| formula | space group | case | method | electron affinity [eV] |
|---|---|---|---|---|
| NaLuS2 | R-3m | (0001) surface, ending in half a plane of Na over S, from the bulk band edges | r2SCAN | 0.4 |